According to r2SCAN+D3(BJ), a (100)-oriented surface of GaAl4PAs4 (Imm2, No. 44) (8.0 Å thick layer) has an IP of 5.66 eV.